First-principles data

β-Ga2O3 (C2/m) with Hf on 2.5% of the Ga sites (9.5×10²⁰ cm⁻³), periodic array of neutral dopants, site beside 6 O, at the undoped r2SCAN lattice, no spin-orbit coupling; HSE06 on r2SCAN geometries (remark: not checked against measurements); mean energy of the lowest Hf d level in the conduction band (above the valence band edge): 6.81 eV; bottom of the lowest Hf d level in the conduction band (above the valence band edge): 6.72 eV; top of the lowest Hf d level in the conduction band (above the valence band edge): 6.85 eV; filling of the lowest Hf d level in the conduction band: 0.0 %; share on Hf of the lowest Hf d level in the conduction band: 58 %